Crystal, Space group, System, Theory, Remark, Electron affinity (semilocal DFT) [eV], Ionisation potential from a semi-local functional [eV]
Li2CaGeO4, I-42m, (001) face, r²SCAN+rVV10, -, 0.30, 5.33
NaAlO2, Pna2_1, (100) face, r2SCAN, about 0.5 eV less on a face of like energy, 1.75, 6.38
CsGaS3, P2_1/c, (110) face, r²SCAN+rVV10, about 0.7 eV more on a face of like energy, 1.85, 4.71
Sr4MoO6, R-3c, (11-20) surface, r²SCAN+rVV10, -, 1.12, 1.58
CsLa2CuSe4, Cmcm, (130) face, r²SCAN+rVV10, -, 3.00, 4.18
LuInO3, P6_3cm, (11-20) face, r²SCAN+rVV10, -, 3.69, 5.95
Zn3P2S8, P-4n2, (111) face, r²SCAN+rVV10, -, 3.60, 6.24
BaMg2P2, P-3m1, (10-11) surface, r²SCAN+rVV10, -, 2.32, 3.76
Sr3(BO3)2, R-3c, (0001) surface, r²SCAN+rVV10, -, -0.11, 5.09
AgScTe2, P-421m, (001) surface, r²SCAN+rVV10, -, 4.31, 4.86
Mg5CdO6, C2/m, (10-1) surface, r2SCAN, -, 1.22, 4.92
K3SbTe3, P2_13, (100) face, r²SCAN+rVV10, -, 2.55, 4.51
Bi2In4Se9, P21/m, (101) surface, r²SCAN+rVV10, -, 3.68, 5.09
full-Heusler Fe2TiSi, -, (110) face, r²SCAN+rVV10, -, 3.73, 4.53
Ba3Sb2O, Pbam, (010) face, r²SCAN+rVV10, -, 1.19, 1.85
SbSiTe3, R-3, (0001) surface, r²SCAN+rVV10, -, 4.02, 4.60
Ca2SeI2, R-3m, (0001) face, r²SCAN+rVV10, -, 3.56, 6.61
CdAl4Sb4S, R3m, (11-20) face, r²SCAN+rVV10, -, 4.07, 5.05
Zr2Se3S3, Pm, (001) face, r²SCAN+rVV10, from the mean of two unlike faces, 4.68, 5.57
YBO3, Cmcm, (110) face, r²SCAN+rVV10, -, 0.60, 6.46
Ga4SnSb2Se, I-42m, (100) face, r²SCAN+rVV10, about 0.4 eV more on a face of like energy, 4.04, 4.38
KClO4, Pnma, (001) surface, r²SCAN+rVV10, -, 1.03, 7.83
CaCuSeF, P4/nmm, (102) surface, r2SCAN, -, 2.27, 4.09
BaSrTa2O7, Immm, (001) face, r²SCAN+rVV10, -, 1.73, 4.48
NaTbSe2, I4_1/amd, (100) face, r²SCAN+rVV10, 4f levels left out, 3.15, 5.13
BaTa2O6, Pmma, (100) face, r2SCAN, from the mean of two faces 1.2 eV apart, 2.88, 5.96
Ga2Te5, I4/m, (110) face, r²SCAN+rVV10, about 0.6 eV more on a face of like energy, 4.02, 5.20
Zn3TeSe2, Cc, (010) face, r²SCAN+rVV10, -, 3.86, 5.66
tetragonal BaMoO4, -, (001) face, r²SCAN+rVV10, -, 2.87, 7.29
NiAsO3, P1, (2-12) surface, r²SCAN+U, from the mean of two faces 1.0 eV apart, 3.86, 7.02
Cu2CdGeTe3Se, Cm, (001) face, r2SCAN, -, 4.50, 4.67
In3GaP4, P-43m, (110) face, r²SCAN+rVV10, -, 4.18, 5.43